When the reaction O-H* + MoO2Cl2 → O-MoO2Cl* + HCl at a full inhibitor layer of ethanol (bound by EtOH + OH* → C2H5O* + H2O; 3.4 per nm²), less one molecule per cell, on a-MoO3 with 4.1 OH/nm² (Mo native oxide model) (1.46 nm² cell) is calculated with r2SCAN+rVV10 (remark: not checked against measurements; from a constrained structure, not a true saddle; one patch of a glass that a learned potential made), the transition-state energy (relative to the separated reactants) is -0.09 eV, the activation barrier (from the adsorbed state) is 0.79 eV and the shift of the transition-state energy by the inhibitor (inhibited less uninhibited surface, each at its best site) is -0.11 eV.
When the reaction CH3O3S* → CH3O2S* + O* at a full inhibitor layer of methanesulfonic acid (bound by MeSO3H → CH3SO3* + ½ H2; 6.1 per nm²) on bare W(110) surface (1.48 nm² cell) is calculated with transition-state theory on rev-vdW-DF2//r2SCAN+rVV10 (remark: r2SCAN+rVV10 missed its lab check on layers' densities and losses; the products may lie far above their lowest places; with estimated vibrations), the log10 of the reverse rate constant in s⁻¹ (250 °C) is -7.9.
We ran optB88-vdW//r2SCAN+rVV10 on the reaction O-[C3H9Si]* + HfCl4 → O-HfCl3* + [C3H9Si]Cl at a full inhibitor layer of (dimethylamino)trimethylsilane (bound by SiMe3(NMe2) + H* → SiC3H9* + C2H7N; 2.5 per nm²) on OH-terminated α-cristobalite SiO2(101) (single silanols, 4.9 OH/nm²) (1.63 nm² cell) (remark: not checked against measurements) and found that its transition-state energy (relative to the separated reactants) is 1.03 eV and its reaction energy (from the separated reactants to the separated products) is -0.17 eV.
When bis(cyclopentadienyl)dimethylhafnium adsorbed on a full inhibitor layer of 3-hexyne (bound by hexyne → C6H9* + ½ H2; 3.2 per nm²), less one molecule per cell, on bare Ru(0001) surface (1.57 nm² cell) is calculated with transition-state theory on optB88-vdW//r2SCAN+rVV10 (remark: not checked against measurements; with estimated vibrations), the log10 of the rate constant of molecular desorption in s⁻¹ (150 °C) is 10.4, the log10 of the rate constant of molecular desorption in s⁻¹ (250 °C) is 11.9 and the log10 of the rate constant of molecular desorption in s⁻¹ (350 °C) is 12.8.
We ran optB88-vdW//r2SCAN+rVV10 on the reaction C4H10N* → C4H9* + HN* at a full inhibitor layer of butylamine (bound by BuNH2 → C4H10N* + ½ H2; 5.9 per nm²) on bare Mo(110) surface (1.54 nm² cell) (remark: r2SCAN+rVV10 missed its lab check on layers' densities and losses; the products may lie far above their lowest places) and found that its reaction energy (to the adsorbed products) is -0.30 eV.
We ran transition-state theory on ωB97M-V//r2SCAN+rVV10 on tetrakis(dimethylamido)hafnium adsorbed on aminated m-HfO2(001) with 3.8 bridging NH2/nm² and 3.8 bridging OH/nm² (1.06 nm² cell, gas at 10 Pa) (remark: not checked against measurements; crowded by its periodic images; the slab has a lower form) and found that its log10 of the equilibrium fractional coverage by the intact molecule, ignoring reactions (250 °C) is -3.2.
When the reaction C4H12NSi* + NH3 → C4H14N2Si + H* at a full inhibitor layer of bis(dimethylamino)dimethylsilane (bound by SiMe2(NMe2)2 → SiC4H12N* + C2H6N*; 1.3 per nm²) on bare TaN(100), cubic phase, distorted (1.54 nm² cell, gas at 10 Pa) is calculated with transition-state theory on optB88-vdW//r2SCAN+rVV10 (remark: r2SCAN+rVV10 missed its lab check on layers' densities and losses; a structure isn't fully relaxed; from a constrained structure, not a true saddle; its electronic state is in doubt; the ideal slab's distortion is peculiar to this cell; with estimated vibrations), the log10 of the net rate per site in s⁻¹, ignoring competing reactions (150 °C) is -18.9, the log10 of the net rate per site in s⁻¹, ignoring competing reactions (250 °C) is -14.7, the log10 of the net rate per site in s⁻¹, ignoring competing reactions (350 °C) is -11.8 and the log10 of the net rate per site in s⁻¹, ignoring competing reactions (450 °C) is -9.7.
When the reaction Hf(MeCp)2Me(OMe) → Hf(MeCp)2(OMe)* + Me* (opening one of the surface's Si-N bonds; Hf(MeCp)2Me(OMe) = methoxo(methyl)bis(methylcyclopentadienyl)hafnium) on amorphous Si3N4 slab terminated by F (4.3 per nm²) and NH (4.3 per nm²) (1.16 nm² cell) is calculated with HSE06-D3(BJ)//r2SCAN+rVV10 (remark: r2SCAN+rVV10 missed its lab check on barriers; its edge-sharing tetrahedra may be unusually reactive; one patch of a glass that a learned potential made; the saddle may be that of another motion; the slab has a lower form), the activation barrier (from the adsorbed state) is 1.28 eV and the transition-state energy (relative to the separated reactants) is 0.11 eV.
When the reaction Ru(acac)3 → Ru(acac)2* + acac* (Ru(acac)3 = tris(acetylacetonato)ruthenium) on hydroxylated m-ZrO2(-111), bridging OH coverage 4.5 nm⁻² (1.33 nm² cell) is calculated with r2SCAN+rVV10 (remark: not checked against measurements), the reaction energy (from the separated reactants to the adsorbed products) is -1.96 eV.
We ran optB88-vdW//r2SCAN+rVV10 on the reaction Si-H* + Hf(NEtMe)4 → Si-Hf(NEtMe)3* + HNEtMe (Hf(NEtMe)4 = tetrakis(ethylmethylamido)hafnium) on Si(100)-(2×1), with one NH2 and one H on each dimer, and every NH2 on the same side of the row (1.18 nm² cell) (remark: not checked against measurements) and found that its reaction energy (from the separated reactants to the adsorbed products) is -0.48 eV, its reaction energy (from the separated reactants to the separated products) is -0.09 eV, its reaction energy (from the separated reactants to the separated products, with the surface annealed) is -0.51 eV and its desorption energy of the gaseous product is 0.39 eV.
When the reaction C5H9O2* → C5H9O* + O* at a full inhibitor layer of pivalic acid (bound by tBuCOOH → C5H9O2* + ½ H2; 3.4 per nm²) on bare Cu(111) (1.48 nm² cell) is calculated with optB88-vdW//r2SCAN+rVV10 (remark: r2SCAN+rVV10 missed its lab check on layers' densities and losses), the activation barrier is 1.86 eV.
When the reaction O-H* + MoO2Cl2 → O-MoO2Cl* + HCl at a full inhibitor layer of butylphosphonic acid (bound by BuPO3H2 + OH* → PC4H10O3* + H2O; 1.4 per nm²), less one molecule per cell, on native oxide of tungsten, modeled as amorphous WO3 with 4.1 OH per nm² (1.46 nm² cell, gas at 10 Pa) is calculated with transition-state theory on rev-vdW-DF2//r2SCAN+rVV10 (remark: not checked against measurements; a lower path may exist; from a constrained structure, not a true saddle; one patch of a glass that a learned potential made; the constraint may raise the top; with estimated vibrations), the log10 of the rate constant of the reaction from the adsorbed state in s⁻¹ (400 °C) is 7.4.
We ran transition-state theory on r2SCAN+rVV10 on the reaction EtI → C2H4I* + H* (by C-H scission, with the H going to the surface's N; EtI = iodoethane) on bare TiN(100) slab (1.16 nm² cell, gas at 10 Pa) (remark: this method missed its lab check on sticking probabilities; a lower path may exist; the product can fall back, so it assumes a further step that takes 1 s; with estimated vibrations) and found that its log10 of the net rate per site in s⁻¹, ignoring competing reactions (150 °C) is -14.2, its log10 of the net rate per site in s⁻¹, ignoring competing reactions (250 °C) is -13.9, its log10 of the net rate per site in s⁻¹, ignoring competing reactions (350 °C) is -13.7 and its log10 of the net rate per site in s⁻¹, ignoring competing reactions (450 °C) is -13.5.
We ran r2SCAN+rVV10 on the reaction Mo(PhEt)(PhEt·H)* + H2 → Mo(PhEt·H)(H2)* + PhEt on amorphous Al2O3 surface with an OH density of 7.2 nm⁻² and chemisorbed O-Mo(PhEt)(PhEt·H)* formed when Mo(PhEt)2 reacts at O-H* with H transferred to one ethylbenzene ligand (2.22 nm² cell) (remark: one patch of a glass that a learned potential made; the slab has a lower form) and found that its length of the new Mo-H bond in the product is 1.80 Å.
We ran transition-state theory on optB88-vdW//r2SCAN+rVV10 on the reaction [C5H14NSi]* + Hf(NMe2)4 → NMe2* + [C5H14NSi]Hf(NMe2)3* (Hf(NMe2)4 = tetrakis(dimethylamido)hafnium) at a full inhibitor layer of (dimethylamino)trimethylsilane (bound by SiMe3(NMe2) → SiC5H14N* + ½ H2; 2.0 per nm²) on bare Rh(111) surface (0.99 nm² cell, gas at 10 Pa) (remark: not checked against measurements; from a constrained structure, not a true saddle; its electronic state is in doubt; r2SCAN+rVV10's magnetism here may be an artefact; the final products' energy is unknown; with estimated vibrations) and found that its log10 of the net rate per site in s⁻¹, ignoring competing reactions (150 °C) is -39.7, its log10 of the net rate per site in s⁻¹, ignoring competing reactions (250 °C) is -33.4 and its log10 of the net rate per site in s⁻¹, ignoring competing reactions (350 °C) is -29.1.
We ran transition-state theory on HSE06-D3(BJ)//r2SCAN+rVV10 on H2 adsorbed on non-crystalline Ta2O5 (OH coverage 4.7 nm⁻²) carrying the O-Ru(dmpd)* fragment of O-H* + Ru(dmpd)2 → O-Ru(dmpd)* + Hdmpd (1.27 nm² cell, gas at 10 Pa) (remark: not checked against measurements; one patch of a glass that a learned potential made; the precursor's own reaction is doubtful; the reference surface relaxed to a lower form; the slab has a lower form) and found that its log10 of the equilibrium fractional coverage by the intact molecule, ignoring reactions (250 °C) is -7.2.
We ran transition-state theory on r2SCAN+rVV10 (no better than guessing on published processes) on the initial uptake of tricarbonyl(trimethylenemethane)ruthenium with no inhibitor on Si(100)-(2×1), with one NH2 and one H on each dimer, and every NH2 on the same side of the row versus amorphous SiO2 with 4.1 OH per nm² (precursor at 10 Pa) (remark: this method missed its lab check on sticking probabilities; first steps on ideal surfaces, not a film's selectivity; one patch of a glass that a learned potential made; the limits are for a further step that takes 1 s or no time; the reference surface relaxed to a lower form; the slab has a lower form; this approach missed its lab check on selectivity) and found that its lower limit of log10 of the uptake rate on nitrided Si over that on SiO2 (150 °C) is -11.1, its lower limit of log10 of the uptake rate on nitrided Si over that on SiO2 (250 °C) is -9.2, its lower limit of log10 of the uptake rate on nitrided Si over that on SiO2 (350 °C) is -7.4, its upper limit of log10 of the uptake rate on nitrided Si over that on SiO2 (150 °C) is -5.5, its upper limit of log10 of the uptake rate on nitrided Si over that on SiO2 (250 °C) is -2.9 and its upper limit of log10 of the uptake rate on nitrided Si over that on SiO2 (350 °C) is -0.3.
We ran r2SCAN+rVV10 on the reaction Si-H* + GeCl4 → Si-Cl* + GeHCl3 on H/Si0.5Ge0.5(100)-(2×1) (two H per dimer, one on each atom) (1.22 nm² cell) (remark: one random arrangement of the alloy) and found that its length of the new Si-Cl bond in the product is 2.08 Å.